zinc-blende InP (F-43m), -0.5% biaxial strain in the (001) plane by PBE → strain energy per atom 0.362 meV/atom, average in-plane stress (tensile positive) -0.431 GPa
zinc-blende SiGe (F-43m), +0.8% biaxial strain in the (001) plane by PBEsol → strain energy per atom 1.194 meV/atom, average in-plane stress (tensile positive) 1.177 GPa
HfSSe (P2/m), +1.5% biaxial strain in the (100) plane by PBE+D3(BJ) → strain energy per atom 4.169 meV/atom, average in-plane stress (tensile positive) 2.188 GPa
BaSrTi2O6 (Fm-3m), -0.75% biaxial strain in the (001) plane by r2SCAN → strain energy per atom 1.831 meV/atom, average in-plane stress (tensile positive) -2.869 GPa
rhombohedral Cd₂Zn₃S₃Se₂ (R3m), -3% uniaxial strain along [0001] by r2SCAN → strain energy per atom 6.310 meV/atom, stress along the uniaxial loading direction (positive for tension) -2.746 GPa
hexagonal-diamond germanium (P6₃/mmc), +1.5% shear strain between [1-100] and [0001] by r2SCAN → strain energy per atom 0.714 meV/atom, shear stress τ 0.669 GPa
trigonal TiSn₃S₃Se₅ (P3m1), +1% biaxial strain in the (0001) plane by MACE-MPA-0+D3(BJ) (machine-learned potential) → strain energy per atom 1.992 meV/atom, average in-plane stress (tensile positive) 1.332 GPa
rhombohedral ScSbSeTe₂ (R3m), -2% biaxial strain in the (0001) plane by PBE+D3(BJ) → strain energy per atom 6.286 meV/atom, average in-plane stress (tensile positive) -1.838 GPa
4H-silicon carbide, -1.2% biaxial strain in the (0001) plane by non-SCC DFTB (tight binding) → strain energy per atom 5.446 meV/atom, average in-plane stress (tensile positive) -7.176 GPa
rhombohedral W₃Mo₃Co₇ (R3m), +2% uniaxial strain along [0001] by PET-OMat-S (machine-learned potential) → strain energy per atom 5.954 meV/atom, stress along the uniaxial loading direction (positive for tension) 7.340 GPa
hexagonal Zr₆FeTe₂ (P6̄2m), -3% biaxial strain in the (0001) plane by PET-OMat-S (machine-learned potential) → strain energy per atom 14.90 meV/atom, average in-plane stress (tensile positive) -4.098 GPa
HfTaSe₄, 2D sheet, -1.5% biaxial strain in its plane by PET-OMat-S (machine-learned potential) → strain energy per atom 4.719 meV/atom, mean in-plane 2D stress (positive = tensile) -1.369 N/m
rhombohedral Zn₅S₂Se₂Te (R3m), +2.4% biaxial strain in the (10-10) plane, other dimensions held by PBE → strain energy per atom 10.09 meV/atom, average in-plane stress (tensile positive) 2.897 GPa
monoclinic Ta₃Nb₂C₅ (C2/m), +2.4% biaxial strain in the (010) plane by PET-OMat-S (machine-learned potential) → strain energy per atom 22.02 meV/atom, average in-plane stress (tensile positive) 12.79 GPa
orthorhombic Mg₂CdPb (Pmm2), -2% biaxial strain in the (100) plane by MACE-MPA-0 (machine-learned potential) → strain energy per atom 1.831 meV/atom, average in-plane stress (tensile positive) -0.528 GPa
orthorhombic FeCoPdCu (Pmmm), -1.5% biaxial strain in the (001) plane by EAM (force field) (remark: doubtful: it relaxed to a cell whose proportions differ from the given one's by over 8%) → strain energy per atom 2.150 meV/atom, average in-plane stress (tensile positive) -1.932 GPa
CdZnS2 (P-4m2), +1% biaxial strain in the (110) plane, other dimensions held by Stillinger-Weber (force field) → strain energy per atom 2.131 meV/atom, average in-plane stress (tensile positive) 1.494 GPa
rocksalt indium(III) nitride, -2.25% biaxial strain in the (001) plane, other dimensions held by LDA → strain energy per atom 19.39 meV/atom, average in-plane stress (tensile positive) -11.61 GPa
tetragonal HfVO₄ (I4̄m2), -1% biaxial strain in the (001) plane by PET-OMat-S (machine-learned potential) → strain energy per atom 2.165 meV/atom, average in-plane stress (tensile positive) -2.949 GPa
PtSe₂ (platinum diselenide), 2D sheet, +1.5% biaxial strain in its plane by PBE (remark: doubtful: it includes the strain energy of another functional's geometry) → strain energy per atom -4.637 meV/atom
orthorhombic W₃MoSe₈ (Pmm2), +2% biaxial strain in the (010) plane by PBE+D3(BJ) → strain energy per atom 10.54 meV/atom, average in-plane stress (tensile positive) 4.290 GPa
cubic NaBaZrBiO₆ (F4̄3m), +2.4% biaxial strain in the (001) plane by PBE → strain energy per atom 14.60 meV/atom, average in-plane stress (tensile positive) 6.455 GPa
cubic WMoO₆ (Fm3̄m), -2.4% biaxial strain in the (001) plane by r2SCAN → strain energy per atom 35.84 meV/atom, average in-plane stress (tensile positive) -18.31 GPa
orthorhombic Fe₄Co (Fmmm), +2% biaxial strain in the (001) plane by EAM (force field) → strain energy per atom 9.195 meV/atom, average in-plane stress (tensile positive) 6.065 GPa